First-principles data

Within LAK on r2SCAN geometries, cubic BN (F-43m) with Si on 1.56% of the N sites (1.3×10²¹ cm⁻³) (periodic array of neutral dopants, at the undoped r2SCAN lattice, site symmetry 3m, no spin-orbit coupling) (remark: not checked against measurements; another form is close in energy, and other methods may prefer it) is found to have a theoretical mean energy of the lowest minority-spin Si p level in the gap (above the valence band edge) of 1.72 eV, a theoretical bottom of the lowest minority-spin Si p level in the gap (above the valence band edge) of 1.54 eV, a theoretical top of the lowest minority-spin Si p level in the gap (above the valence band edge) of 1.94 eV, a filling of the lowest minority-spin Si p level in the gap of 100 % and a share on Si of the lowest minority-spin Si p level in the gap of 27 %.